First-principles data

| compound | symmetry | case | functional | remark | result |
|---|---|---|---|---|---|
| Heusler MnCo$_{2}$Ge | - | - | optB86b-vdW | doubtful: the average over energy may be far from the value at the Fermi level itself, and can even change the other way | spin polarisation near the Fermi level 60.37 % |
| VIrGa(10$\bar{1}$0) surface | P$\bar{6}$2m | t$_{film}$ = 6.2 Å | HSE | - | spin polarisation near the Fermi level 2.21 %; maximum site-projected spin moment 2.140 μ_B |